First-principles data

Task: estimate the DFT-r2SCAN result for Mg2Ni5B2As in P4/mbm.
Answer: formation energy -0.3 eV per atom